Simulation summary

Calculations on the Sc-W pair (Sc_Hf–W_Hf) in monoclinic HfO₂ (P2₁/c) (charge +2, spin 1/2, about C1 symmetry, nucleus: O with 3 Hf at 2.04 to 2.18 Å, 2.74 Å from the atom with the most spin) with PBEsol on HSE06 geometries yield an isotropic ¹⁷O hyperfine coupling a of -5.88 MHz, an axial ¹⁷O hyperfine coupling b (A∥ = a + 2b) of -12.6 MHz and a net spin on the atom (in its Voronoi cell) of 0.081 electrons.